Relaxed structures from a DFT study of an adlayer of acac on Rh(100)

They can include metastable forms and reference structures, such as a clean host or a free molecule. Learned potentials proposed many of the starting structures, and made any amorphous part.

A slab (C25H35O10Rh80), relaxed in rev-vdW-DF2 with the first 48 atoms held:
150
Lattice="10.7803 0 0 0 10.7803 0 0 0 27.5" pbc="T T F"
Rh 0 0 6
Rh 2.695 0 6
Rh 5.39 0 6
Rh 8.085 0 6
Rh 0 2.695 6
Rh 2.695 2.695 6
Rh 5.39 2.695 6
Rh 8.085 2.695 6
Rh 0 5.39 6
Rh 2.695 5.39 6
Rh 5.39 5.39 6
Rh 8.085 5.39 6
Rh 0 8.085 6
Rh 2.695 8.085 6
Rh 5.39 8.085 6
Rh 8.085 8.085 6
Rh 1.347 1.347 7.906
Rh 4.043 1.347 7.906
Rh 6.738 1.347 7.906
Rh 9.433 1.347 7.906
Rh 1.347 4.043 7.906
Rh 4.043 4.043 7.906
Rh 6.738 4.043 7.906
Rh 9.433 4.043 7.906
Rh 1.347 6.738 7.906
Rh 4.043 6.738 7.906
Rh 6.738 6.738 7.906
Rh 9.433 6.738 7.906
Rh 1.347 9.433 7.906
Rh 4.043 9.433 7.906
Rh 6.738 9.433 7.906
Rh 9.433 9.433 7.906
Rh 0 0 9.811
Rh 2.695 0 9.811
Rh 5.39 0 9.811
Rh 8.085 0 9.811
Rh 0 2.695 9.811
Rh 2.695 2.695 9.811
Rh 5.39 2.695 9.811
Rh 8.085 2.695 9.811
Rh 0 5.39 9.811
Rh 2.695 5.39 9.811
Rh 5.39 5.39 9.811
Rh 8.085 5.39 9.811
Rh 0 8.085 9.811
Rh 2.695 8.085 9.811
Rh 5.39 8.085 9.811
Rh 8.085 8.085 9.811
Rh 4.02 1.381 11.713
Rh 6.771 1.355 11.716
Rh 4.022 4.025 11.707
Rh 6.776 4.024 11.714
Rh 1.343 6.731 11.729
Rh 6.749 6.734 11.697
Rh 4.05 6.761 11.707
Rh 4.02 9.442 11.681
Rh 6.737 9.409 11.709
Rh 9.45 9.43 11.733
Rh 1.35 1.351 11.762
Rh 9.436 1.358 11.765
Rh 9.442 4.032 11.825
Rh 1.323 4.055 11.762
Rh 9.409 6.73 11.757
Rh 1.354 9.425 11.757
Rh 5.354 0.016 13.431
Rh 5.394 5.364 13.447
Rh 2.707 0.026 13.618
Rh 2.709 2.706 13.6
Rh 5.347 2.7 13.56
Rh 0.023 5.332 13.645
Rh 8.066 5.36 13.63
Rh 2.649 8.109 13.568
Rh 5.402 8.075 13.62
Rh 8.124 8.091 13.588
Rh 10.773 8.136 13.595
Rh 10.747 10.77 13.591
Rh 8.152 2.658 13.671
Rh 2.785 5.48 13.65
Rh 7.977 10.729 13.653
Rh 0.049 2.639 13.776
O 3.969 7.694 15.143
O 0.02 6.77 15.216
O 6.824 8.546 15.179
O 6.703 2.736 15.3
C 3.781 6.355 15.449
C 6.9 9.9 15.45
C 5.582 10.591 15.443
C 5.045 5.552 15.456
O 2.728 3.076 15.649
O 7.442 5.795 15.625
O 0.11 10.663 15.634
H 5.708 0.873 15.7
O 3.21 10.498 15.717
H 4.819 4.532 15.816
C 0.486 2.25 15.861
H 9.988 4.675 16.015
C 6.316 5.97 16.137
C 4.344 10.176 16.15
C 0.322 0.843 16.398
C 1.772 2.802 16.407
H 10.493 2.787 16.446
H 8.817 9.682 16.391
H 8.784 3.012 16.541
H 2.154 5.326 16.47
C 10.382 6.686 16.474
H 8.069 0.509 16.635
H 4.613 2.501 16.596
C 6.744 2.764 16.619
C 2.782 6.215 16.584
H 2.126 7.093 16.596
C 7.875 10.211 16.557
H 10.5 8.755 16.761
C 10.09 5.299 16.915
C 7.962 2.893 17.246
C 5.422 2.618 17.326
C 10.28 7.808 17.255
H 0.115 4.902 17.546
H 9.163 5.233 17.487
C 4.428 9.566 17.518
H 7.474 9.873 17.533
H 3.297 6.146 17.561
C 6.302 6.433 17.568
H 5.312 8.926 17.608
H 7.062 7.215 17.712
H 3.512 9.005 17.745
C 0.359 0.527 17.857
C 1.999 3.045 17.877
H 5.199 3.498 17.949
H 5.316 6.785 17.888
H 5.434 1.748 17.999
H 2.707 3.872 18.01
H 1.36 0.126 18.099
H 10.42 10.506 18.094
H 6.585 5.572 18.201
H 2.463 2.145 18.314
H 4.535 10.378 18.261
H 1.066 3.234 18.421
H 0.141 1.394 18.485
C 8.343 2.88 18.634
C 9.836 7.899 18.633
O 9.542 3.046 18.945
O 9.498 9.002 19.105
H 10.651 6.024 19.445
H 8.889 6.092 19.395
C 9.792 6.698 19.565
H 6.9 1.642 19.677
H 6.522 3.375 19.745
C 7.346 2.646 19.755
H 9.756 7.079 20.593
H 7.882 2.72 20.708

A slab (C25H35O10Rh80), relaxed in rev-vdW-DF2 with the first 48 atoms held:
150
Lattice="10.7803 0 0 0 10.7803 0 0 0 27.5" pbc="T T F"
Rh 0 0 6
Rh 2.695 0 6
Rh 5.39 0 6
Rh 8.085 0 6
Rh 0 2.695 6
Rh 2.695 2.695 6
Rh 5.39 2.695 6
Rh 8.085 2.695 6
Rh 0 5.39 6
Rh 2.695 5.39 6
Rh 5.39 5.39 6
Rh 8.085 5.39 6
Rh 0 8.085 6
Rh 2.695 8.085 6
Rh 5.39 8.085 6
Rh 8.085 8.085 6
Rh 1.347 1.347 7.906
Rh 4.043 1.347 7.906
Rh 6.738 1.347 7.906
Rh 9.433 1.347 7.906
Rh 1.347 4.043 7.906
Rh 4.043 4.043 7.906
Rh 6.738 4.043 7.906
Rh 9.433 4.043 7.906
Rh 1.347 6.738 7.906
Rh 4.043 6.738 7.906
Rh 6.738 6.738 7.906
Rh 9.433 6.738 7.906
Rh 1.347 9.433 7.906
Rh 4.043 9.433 7.906
Rh 6.738 9.433 7.906
Rh 9.433 9.433 7.906
Rh 0 0 9.811
Rh 2.695 0 9.811
Rh 5.39 0 9.811
Rh 8.085 0 9.811
Rh 0 2.695 9.811
Rh 2.695 2.695 9.811
Rh 5.39 2.695 9.811
Rh 8.085 2.695 9.811
Rh 0 5.39 9.811
Rh 2.695 5.39 9.811
Rh 5.39 5.39 9.811
Rh 8.085 5.39 9.811
Rh 0 8.085 9.811
Rh 2.695 8.085 9.811
Rh 5.39 8.085 9.811
Rh 8.085 8.085 9.811
Rh 6.724 1.35 11.724
Rh 9.404 1.356 11.748
Rh 6.725 4.045 11.731
Rh 9.441 4.028 11.75
Rh 1.347 6.723 11.729
Rh 4.033 6.72 11.705
Rh 6.751 6.728 11.696
Rh 9.426 6.74 11.723
Rh 1.333 9.425 11.739
Rh 6.755 9.443 11.689
Rh 9.46 9.438 11.703
Rh 4.028 9.459 11.701
Rh 1.346 1.34 11.752
Rh 4.032 1.355 11.772
Rh 4.035 4.047 11.781
Rh 1.337 4.055 11.773
Rh 8.092 5.394 13.515
Rh 5.389 8.069 13.455
Rh 8.099 0.059 13.558
Rh 2.688 2.684 13.627
Rh 5.333 2.679 13.606
Rh 8.135 2.712 13.627
Rh 10.758 5.327 13.632
Rh 2.682 5.417 13.632
Rh 5.387 5.418 13.62
Rh 8.082 8.046 13.58
Rh 2.735 8.098 13.566
Rh 10.767 8.123 13.583
Rh 0.035 10.766 13.58
Rh 2.745 10.764 13.631
Rh 10.769 2.65 13.672
Rh 5.48 10.676 13.652
H 1.634 8.145 15.096
O 7.774 9.528 15.128
O 6.67 2.846 15.21
O 10.464 6.758 15.236
C 6.429 9.648 15.434
C 5.759 8.333 15.462
O 5.978 5.96 15.621
O 10.415 10.704 15.616
O 2.437 2.716 15.697
O 2.754 5.782 15.683
O 2.632 10.492 15.711
C 0.063 2.269 15.754
C 2.583 8.138 15.779
H 4.73 8.379 15.836
C 6.399 7.104 15.97
H 10.248 3.074 16.215
C 10.28 0.979 16.275
H 0.613 4.8 16.293
H 6.735 0.764 16.405
C 1.428 2.46 16.37
C 2.854 6.856 16.361
C 2.751 9.425 16.4
H 4.592 2.315 16.491
C 6.511 3.205 16.474
H 4.568 4.072 16.507
H 5.092 0.109 16.599
C 10.632 6.73 16.553
C 6.156 10.627 16.555
H 8.562 3.387 16.667
H 10.484 8.824 16.716
C 5.091 3.194 16.92
H 8.094 8.006 16.942
C 0.131 5.371 17.095
C 7.387 7.18 17.089
C 7.629 3.48 17.223
H 7.924 6.229 17.194
C 10.574 7.895 17.285
H 8.588 0.494 17.436
H 9.99 4.86 17.414
H 6.444 10.177 17.527
C 9.611 0.865 17.601
C 3.301 6.636 17.786
C 1.574 2.399 17.865
H 4.328 7.009 17.936
C 3.055 9.657 17.857
H 4.984 3.18 18.008
H 0.792 5.396 17.967
H 3.302 5.557 17.983
H 6.841 7.379 18.032
H 3.241 10.727 18.005
H 10.123 0.077 18.189
H 1.467 1.355 18.201
H 9.574 1.807 18.157
H 2.562 2.77 18.163
H 3.941 9.103 18.191
H 0.778 2.969 18.366
H 2.652 7.148 18.508
H 2.197 9.36 18.482
C 7.798 3.824 18.609
C 10.653 8.065 18.717
H 5.919 4.865 19.032
O 8.952 3.852 19.093
O 0.068 9.207 19.193
H 9.783 6.14 19.374
C 6.642 4.197 19.522
C 10.478 6.923 19.701
H 6.101 3.296 19.852
H 0.667 6.433 19.896
H 7.059 4.685 20.411
H 10.141 7.354 20.652

A slab (C25H35O10Rh80), relaxed in rev-vdW-DF2 with the first 48 atoms held:
150
Lattice="10.7803 0 0 0 10.7803 0 0 0 27.5" pbc="T T F"
Rh 0 0 6
Rh 2.695 0 6
Rh 5.39 0 6
Rh 8.085 0 6
Rh 0 2.695 6
Rh 2.695 2.695 6
Rh 5.39 2.695 6
Rh 8.085 2.695 6
Rh 0 5.39 6
Rh 2.695 5.39 6
Rh 5.39 5.39 6
Rh 8.085 5.39 6
Rh 0 8.085 6
Rh 2.695 8.085 6
Rh 5.39 8.085 6
Rh 8.085 8.085 6
Rh 1.347 1.347 7.906
Rh 4.043 1.347 7.906
Rh 6.738 1.347 7.906
Rh 9.433 1.347 7.906
Rh 1.347 4.043 7.906
Rh 4.043 4.043 7.906
Rh 6.738 4.043 7.906
Rh 9.433 4.043 7.906
Rh 1.347 6.738 7.906
Rh 4.043 6.738 7.906
Rh 6.738 6.738 7.906
Rh 9.433 6.738 7.906
Rh 1.347 9.433 7.906
Rh 4.043 9.433 7.906
Rh 6.738 9.433 7.906
Rh 9.433 9.433 7.906
Rh 0 0 9.811
Rh 2.695 0 9.811
Rh 5.39 0 9.811
Rh 8.085 0 9.811
Rh 0 2.695 9.811
Rh 2.695 2.695 9.811
Rh 5.39 2.695 9.811
Rh 8.085 2.695 9.811
Rh 0 5.39 9.811
Rh 2.695 5.39 9.811
Rh 5.39 5.39 9.811
Rh 8.085 5.39 9.811
Rh 0 8.085 9.811
Rh 2.695 8.085 9.811
Rh 5.39 8.085 9.811
Rh 8.085 8.085 9.811
Rh 4.018 1.341 11.736
Rh 9.441 1.344 11.694
Rh 1.367 1.364 11.74
Rh 6.702 1.357 11.709
Rh 6.685 4.051 11.729
Rh 9.45 4.051 11.727
Rh 1.356 6.735 11.729
Rh 9.424 6.714 11.725
Rh 4.067 6.756 11.739
Rh 1.324 9.438 11.74
Rh 4.052 9.433 11.72
Rh 9.445 9.404 11.708
Rh 6.767 9.453 11.724
Rh 1.344 4.056 11.762
Rh 4.011 4.082 11.766
Rh 6.765 6.724 11.756
Rh 8.049 2.688 13.5
Rh 5.412 10.772 13.527
Rh 2.718 0.006 13.614
Rh 8.067 0.036 13.566
Rh 2.597 2.699 13.613
Rh 5.417 2.676 13.606
Rh 8.086 5.343 13.622
Rh 10.779 5.302 13.622
Rh 2.669 5.432 13.633
Rh 5.393 5.404 13.623
Rh 8.101 8.04 13.57
Rh 2.763 8.121 13.574
Rh 5.44 8.117 13.641
Rh 10.77 8.126 13.59
Rh 0.038 10.767 13.562
Rh 10.685 2.63 13.676
H 1.588 8.227 15.019
O 9.507 0.401 15.102
O 4.005 2.868 15.184
O 10.592 6.738 15.199
C 9.75 1.74 15.434
C 8.411 2.443 15.508
O 8.091 8.716 15.535
O 5.544 5.652 15.732
O 2.667 5.872 15.676
C 5.828 8.065 15.725
C 2.531 8.226 15.739
O 2.531 10.572 15.671
O 8.269 4.833 15.77
H 7.687 1.705 15.902
H 4.932 0.677 16.062
C 7 8.872 16.138
H 4.906 8.486 16.165
H 0.895 1.359 16.344
C 8.253 3.694 16.278
H 0.154 4.66 16.305
C 5.936 6.682 16.307
C 2.756 6.949 16.348
C 2.578 9.51 16.375
C 3.966 2.508 16.466
C 10.567 6.727 16.524
C 10.702 1.79 16.616
H 10.218 8.804 16.597
C 4.97 1.474 16.831
H 5.983 1.896 16.779
H 2.356 3.784 16.755
H 7.286 0.029 16.977
H 0.085 2.805 16.991
C 0.051 5.385 17.125
C 10.345 7.905 17.208
C 3.031 3.103 17.275
C 7.019 9.796 17.315
H 10.279 1.174 17.434
H 7.611 6.597 17.593
H 0.969 5.35 17.723
C 6.51 6.557 17.69
H 4.814 1.042 17.822
C 7.98 3.532 17.753
H 10.03 5.069 17.799
C 3.129 6.764 17.797
H 6.062 9.825 17.85
H 6.9 3.342 17.882
C 2.591 9.759 17.861
H 2.326 0.03 18.029
H 3.455 5.73 17.955
H 7.836 9.497 17.995
H 6.22 5.602 18.141
H 3.92 7.456 18.112
H 8.519 2.666 18.163
H 8.226 4.433 18.322
H 6.207 7.389 18.34
H 3.589 9.575 18.293
H 2.262 6.964 18.445
H 1.87 9.121 18.386
C 10.166 8.134 18.622
C 2.829 3.063 18.709
O 9.89 9.284 19.024
O 1.882 3.704 19.202
H 4.82 2.542 19.461
H 3.621 1.239 19.599
H 9.394 6.345 19.577
H 0.376 6.396 19.564
C 3.76 2.329 19.664
C 10.259 7.024 19.66
H 3.512 2.644 20.684
H 10.236 7.486 20.653

A slab (C25H35O10Rh80), relaxed in rev-vdW-DF2 with the first 48 atoms held:
150
Lattice="10.7803 0 0 0 10.7803 0 0 0 27.5" pbc="T T F"
Rh 0 0 6
Rh 2.695 0 6
Rh 5.39 0 6
Rh 8.085 0 6
Rh 0 2.695 6
Rh 2.695 2.695 6
Rh 5.39 2.695 6
Rh 8.085 2.695 6
Rh 0 5.39 6
Rh 2.695 5.39 6
Rh 5.39 5.39 6
Rh 8.085 5.39 6
Rh 0 8.085 6
Rh 2.695 8.085 6
Rh 5.39 8.085 6
Rh 8.085 8.085 6
Rh 1.347 1.347 7.906
Rh 4.043 1.347 7.906
Rh 6.738 1.347 7.906
Rh 9.433 1.347 7.906
Rh 1.347 4.043 7.906
Rh 4.043 4.043 7.906
Rh 6.738 4.043 7.906
Rh 9.433 4.043 7.906
Rh 1.347 6.738 7.906
Rh 4.043 6.738 7.906
Rh 6.738 6.738 7.906
Rh 9.433 6.738 7.906
Rh 1.347 9.433 7.906
Rh 4.043 9.433 7.906
Rh 6.738 9.433 7.906
Rh 9.433 9.433 7.906
Rh 0 0 9.811
Rh 2.695 0 9.811
Rh 5.39 0 9.811
Rh 8.085 0 9.811
Rh 0 2.695 9.811
Rh 2.695 2.695 9.811
Rh 5.39 2.695 9.811
Rh 8.085 2.695 9.811
Rh 0 5.39 9.811
Rh 2.695 5.39 9.811
Rh 5.39 5.39 9.811
Rh 8.085 5.39 9.811
Rh 0 8.085 9.811
Rh 2.695 8.085 9.811
Rh 5.39 8.085 9.811
Rh 8.085 8.085 9.811
Rh 6.725 1.35 11.724
Rh 9.404 1.356 11.748
Rh 6.725 4.045 11.731
Rh 9.441 4.028 11.75
Rh 1.347 6.723 11.729
Rh 4.033 6.72 11.705
Rh 6.751 6.728 11.696
Rh 9.426 6.74 11.723
Rh 1.333 9.425 11.739
Rh 6.755 9.443 11.689
Rh 9.46 9.438 11.704
Rh 4.028 9.459 11.701
Rh 1.346 1.34 11.752
Rh 4.033 1.355 11.771
Rh 4.035 4.047 11.781
Rh 1.337 4.055 11.773
Rh 8.093 5.394 13.516
Rh 5.389 8.07 13.455
Rh 8.099 0.059 13.557
Rh 2.688 2.684 13.626
Rh 5.333 2.679 13.605
Rh 8.135 2.712 13.627
Rh 10.758 5.327 13.633
Rh 2.682 5.417 13.632
Rh 5.387 5.418 13.619
Rh 8.083 8.046 13.58
Rh 2.735 8.097 13.565
Rh 10.767 8.123 13.583
Rh 0.035 10.766 13.58
Rh 2.746 10.764 13.631
Rh 10.77 2.65 13.672
Rh 5.481 10.677 13.651
H 1.636 8.145 15.097
O 7.776 9.53 15.128
O 6.67 2.845 15.21
O 10.466 6.758 15.236
C 6.43 9.65 15.434
C 5.761 8.334 15.462
O 5.983 5.962 15.618
O 10.416 10.705 15.616
O 2.439 2.714 15.697
O 2.755 5.781 15.682
O 2.634 10.491 15.711
C 0.064 2.27 15.754
C 2.586 8.137 15.779
H 4.733 8.378 15.837
C 6.405 7.106 15.967
H 10.25 3.076 16.215
C 10.281 0.98 16.275
H 0.62 4.803 16.299
H 6.736 0.767 16.403
C 1.429 2.46 16.37
C 2.856 6.855 16.361
C 2.755 9.424 16.399
H 4.592 2.32 16.503
C 6.51 3.211 16.473
H 4.566 4.076 16.483
H 5.092 0.115 16.594
C 10.634 6.732 16.553
C 6.156 10.631 16.552
H 8.562 3.377 16.669
H 10.493 8.827 16.713
C 5.09 3.208 16.915
H 8.097 8.011 16.94
C 0.129 5.373 17.097
C 7.394 7.181 17.084
C 7.628 3.482 17.222
H 7.936 6.233 17.183
C 10.579 7.898 17.284
H 8.591 0.488 17.436
H 9.986 4.86 17.405
H 6.441 10.182 17.526
C 9.612 0.866 17.601
C 3.302 6.633 17.786
C 1.576 2.398 17.865
H 4.33 7.003 17.935
C 3.064 9.655 17.855
H 4.981 3.216 18.003
H 0.781 5.398 17.976
H 3.3 5.554 17.983
H 6.849 7.372 18.029
H 3.251 10.725 18.005
H 10.129 0.081 18.19
H 1.472 1.353 18.199
H 9.571 1.808 18.156
H 2.563 2.771 18.163
H 3.952 9.1 18.186
H 0.779 2.966 18.367
H 2.655 7.147 18.509
H 2.208 9.357 18.483
C 7.797 3.833 18.607
C 10.654 8.069 18.716
H 5.927 4.896 19.013
O 8.949 3.854 19.094
O 0.08 9.209 19.191
H 9.771 6.147 19.366
C 6.643 4.228 19.512
C 10.462 6.93 19.7
H 6.092 3.336 19.852
H 0.648 6.439 19.912
H 7.062 4.723 20.397
H 10.112 7.365 20.645

A slab (C30H42O12Rh80), relaxed in rev-vdW-DF2 with the first 48 atoms held:
164
Lattice="10.7803 0 0 0 10.7803 0 0 0 27.5" pbc="T T F"
Rh 0 0 6
Rh 2.695 0 6
Rh 5.39 0 6
Rh 8.085 0 6
Rh 0 2.695 6
Rh 2.695 2.695 6
Rh 5.39 2.695 6
Rh 8.085 2.695 6
Rh 0 5.39 6
Rh 2.695 5.39 6
Rh 5.39 5.39 6
Rh 8.085 5.39 6
Rh 0 8.085 6
Rh 2.695 8.085 6
Rh 5.39 8.085 6
Rh 8.085 8.085 6
Rh 1.347 1.347 7.906
Rh 4.043 1.347 7.906
Rh 6.738 1.347 7.906
Rh 9.433 1.347 7.906
Rh 1.347 4.043 7.906
Rh 4.043 4.043 7.906
Rh 6.738 4.043 7.906
Rh 9.433 4.043 7.906
Rh 1.347 6.738 7.906
Rh 4.043 6.738 7.906
Rh 6.738 6.738 7.906
Rh 9.433 6.738 7.906
Rh 1.347 9.433 7.906
Rh 4.043 9.433 7.906
Rh 6.738 9.433 7.906
Rh 9.433 9.433 7.906
Rh 0 0 9.811
Rh 2.695 0 9.811
Rh 5.39 0 9.811
Rh 8.085 0 9.811
Rh 0 2.695 9.811
Rh 2.695 2.695 9.811
Rh 5.39 2.695 9.811
Rh 8.085 2.695 9.811
Rh 0 5.39 9.811
Rh 2.695 5.39 9.811
Rh 5.39 5.39 9.811
Rh 8.085 5.39 9.811
Rh 0 8.085 9.811
Rh 2.695 8.085 9.811
Rh 5.39 8.085 9.811
Rh 8.085 8.085 9.811
Rh 1.322 1.325 11.725
Rh 4.043 1.349 11.72
Rh 9.435 1.341 11.733
Rh 6.747 1.359 11.719
Rh 4.03 4.029 11.729
Rh 6.77 4.041 11.738
Rh 1.327 4.053 11.727
Rh 1.355 6.748 11.719
Rh 4.043 6.729 11.733
Rh 6.711 6.716 11.728
Rh 9.431 6.741 11.72
Rh 1.379 9.43 11.737
Rh 6.717 9.443 11.729
Rh 9.418 9.421 11.73
Rh 9.426 4.074 11.752
Rh 4.035 9.461 11.752
Rh 5.375 0.037 13.605
Rh 0.004 2.687 13.556
Rh 2.676 2.742 13.568
Rh 5.462 2.713 13.573
Rh 8.081 5.331 13.616
Rh 2.693 5.372 13.564
Rh 5.39 5.38 13.612
Rh 10.763 5.431 13.609
Rh 0.069 8.106 13.573
Rh 5.39 8.078 13.56
Rh 8.064 8.137 13.571
Rh 2.691 10.717 13.614
Rh 0.001 10.773 13.608
Rh 8.082 10.766 13.569
Rh 8.134 2.641 13.701
Rh 2.738 8.023 13.702
H 4.271 2.839 14.957
H 9.655 8.251 14.952
O 2.442 1.372 15.215
O 7.824 6.776 15.215
O 5.316 0.439 15.649
O 10.771 2.95 15.591
O 2.55 5.25 15.621
O 5.353 8.319 15.6
O 7.957 10.679 15.632
C 5.203 2.789 15.723
O 5.267 5.142 15.722
O 10.698 5.848 15.659
C 10.587 8.197 15.721
O 10.667 10.55 15.714
C 8.492 2.247 15.76
C 3.078 7.598 15.761
H 7.697 2.854 16.234
H 2.282 8.203 16.235
C 8.229 0.883 16.343
C 5.315 1.505 16.349
C 9.792 2.748 16.329
C 2.814 6.232 16.338
C 4.375 8.1 16.335
H 2.105 9.979 16.33
C 5.306 4.046 16.381
H 7.471 4.62 16.359
C 10.691 6.917 16.353
C 10.697 9.455 16.375
C 2.436 1.246 16.525
C 7.814 6.667 16.526
H 9.129 5.047 16.671
H 3.759 10.41 16.663
H 7.461 8.708 16.828
H 2.086 3.282 16.85
C 2.725 10.636 16.944
C 8.1 5.281 16.96
C 7.614 7.761 17.35
C 2.239 2.33 17.363
C 8.27 0.661 17.818
C 5.346 1.278 17.837
C 10.011 3.01 17.792
C 2.841 5.999 17.812
C 10.707 6.705 17.844
C 4.587 8.35 17.802
H 10.759 3.797 17.918
C 5.466 4.192 17.875
H 5.327 9.142 17.941
C 0.077 9.608 17.868
H 5.486 0.215 18.049
H 7.961 5.103 18.024
H 2.579 10.446 18.004
H 9.303 0.47 18.108
H 2.246 5.125 18.104
H 5.632 5.251 18.1
H 0.026 5.641 18.07
H 3.869 5.784 18.107
H 7.688 10.561 18.12
H 0.264 10.664 18.085
H 6.338 3.643 18.248
H 0.936 9.043 18.248
H 4.403 1.627 18.268
H 6.135 1.825 18.348
H 10.448 2.117 18.258
H 9.092 3.261 18.33
H 9.779 7.095 18.271
H 0.739 7.226 18.348
H 5.027 7.454 18.26
H 3.663 8.587 18.337
H 7.962 1.54 18.39
H 4.582 3.821 18.414
H 2.545 6.876 18.392
H 9.965 9.259 18.407
C 2.155 2.415 18.8
C 7.518 7.859 18.784
O 1.897 3.523 19.329
O 7.249 8.972 19.301
H 3.218 0.653 19.637
H 8.584 6.115 19.648
H 1.449 0.56 19.708
H 6.814 6.008 19.701
C 2.306 1.249 19.776
C 7.665 6.704 19.772
H 2.313 1.677 20.786
H 7.658 7.141 20.778

A slab (C30H42O12Rh80), relaxed in rev-vdW-DF2 with the first 48 atoms held:
164
Lattice="10.7803 0 0 0 10.7803 0 0 0 27.5" pbc="T T F"
Rh 0 0 6
Rh 2.695 0 6
Rh 5.39 0 6
Rh 8.085 0 6
Rh 0 2.695 6
Rh 2.695 2.695 6
Rh 5.39 2.695 6
Rh 8.085 2.695 6
Rh 0 5.39 6
Rh 2.695 5.39 6
Rh 5.39 5.39 6
Rh 8.085 5.39 6
Rh 0 8.085 6
Rh 2.695 8.085 6
Rh 5.39 8.085 6
Rh 8.085 8.085 6
Rh 1.347 1.347 7.906
Rh 4.043 1.347 7.906
Rh 6.738 1.347 7.906
Rh 9.433 1.347 7.906
Rh 1.347 4.043 7.906
Rh 4.043 4.043 7.906
Rh 6.738 4.043 7.906
Rh 9.433 4.043 7.906
Rh 1.347 6.738 7.906
Rh 4.043 6.738 7.906
Rh 6.738 6.738 7.906
Rh 9.433 6.738 7.906
Rh 1.347 9.433 7.906
Rh 4.043 9.433 7.906
Rh 6.738 9.433 7.906
Rh 9.433 9.433 7.906
Rh 0 0 9.811
Rh 2.695 0 9.811
Rh 5.39 0 9.811
Rh 8.085 0 9.811
Rh 0 2.695 9.811
Rh 2.695 2.695 9.811
Rh 5.39 2.695 9.811
Rh 8.085 2.695 9.811
Rh 0 5.39 9.811
Rh 2.695 5.39 9.811
Rh 5.39 5.39 9.811
Rh 8.085 5.39 9.811
Rh 0 8.085 9.811
Rh 2.695 8.085 9.811
Rh 5.39 8.085 9.811
Rh 8.085 8.085 9.811
Rh 1.343 1.327 11.739
Rh 4.013 1.34 11.743
Rh 6.718 1.378 11.738
Rh 9.426 1.358 11.721
Rh 9.465 4.035 11.735
Rh 6.716 4.056 11.744
Rh 1.353 6.725 11.718
Rh 4.059 6.746 11.723
Rh 6.741 6.744 11.724
Rh 9.419 6.714 11.711
Rh 1.335 9.41 11.727
Rh 4.054 9.427 11.714
Rh 9.423 9.448 11.722
Rh 6.76 9.471 11.718
Rh 1.342 4.048 11.762
Rh 4.026 4.061 11.759
Rh 8.095 8.064 13.523
Rh 0.001 10.746 13.548
Rh 5.388 10.768 13.519
Rh 8.049 0.077 13.643
Rh 2.682 2.67 13.601
Rh 5.338 2.663 13.618
Rh 8.164 2.729 13.585
Rh 10.777 5.312 13.608
Rh 2.689 5.404 13.607
Rh 5.388 5.437 13.62
Rh 8.084 5.398 13.58
Rh 2.772 8.083 13.573
Rh 5.447 8.143 13.647
Rh 10.769 8.107 13.558
Rh 2.715 10.746 13.624
Rh 0.022 2.596 13.717
H 7.036 2.952 14.966
H 1.605 8.096 14.992
O 10.542 6.703 15.222
O 8.174 8.498 15.514
O 5.104 3.047 15.594
O 7.973 5.293 15.641
O 2.638 5.717 15.648
O 10.53 10.475 15.577
O 2.514 2.807 15.665
C 7.935 2.947 15.747
O 5.359 5.789 15.723
C 2.535 8.063 15.742
C 5.812 8.168 15.725
O 2.514 10.408 15.721
O 7.918 0.602 15.776
C 0.262 2.038 15.775
H 5.648 0.557 15.997
H 10.228 2.633 16.234
H 10.22 4.461 16.225
C 7.159 8.601 16.227
H 5.077 8.854 16.184
C 10.774 0.659 16.326
C 7.945 1.693 16.431
C 1.537 2.542 16.381
C 7.987 4.235 16.356
C 2.66 6.776 16.358
C 5.571 6.821 16.376
C 2.639 9.323 16.389
H 3.966 0.678 16.491
C 10.507 6.511 16.526
C 5.011 2.457 16.746
H 1.071 4.906 16.654
C 4.984 0.973 16.773
C 0.021 5.105 16.894
H 10.124 8.518 16.915
C 10.278 7.555 17.402
H 4.766 4.335 17.513
C 7.388 9.108 17.614
H 8.258 9.76 17.587
C 0.001 0.368 17.791
H 5.23 0.553 17.753
C 4.855 3.301 17.838
C 8.032 4.508 17.834
C 2.689 6.526 17.841
C 7.914 1.61 17.939
C 1.718 2.759 17.862
H 10.609 4.869 17.938
C 5.682 6.726 17.875
C 2.904 9.496 17.867
H 2.403 3.595 18.021
H 2.958 5.484 18.042
H 8.293 5.563 17.964
H 6.51 9.631 18.014
H 10.143 10.293 18.047
H 1.012 0.067 18.083
H 6.742 6.592 18.118
H 3.883 9.081 18.15
H 2.93 10.562 18.109
H 1.688 6.73 18.239
H 7.847 0.581 18.282
H 2.195 1.876 18.311
H 7.059 2.18 18.317
H 7.051 4.301 18.289
H 5.151 5.875 18.309
H 7.647 8.294 18.3
H 10.519 1.223 18.414
H 8.809 2.051 18.389
H 0.773 2.936 18.384
H 8.776 3.906 18.362
H 3.371 7.163 18.396
H 5.369 7.651 18.371
H 2.139 9 18.48
C 10.203 7.603 18.847
C 4.683 3.124 19.249
O 9.936 8.694 19.4
H 3.933 1.109 19.621
H 0.512 5.811 19.584
H 5.694 1.242 19.761
H 9.528 5.749 19.769
C 10.401 6.419 19.791
C 4.748 1.773 19.95
O 4.449 4.132 19.956
H 10.482 6.828 20.805
H 4.645 1.943 21.027
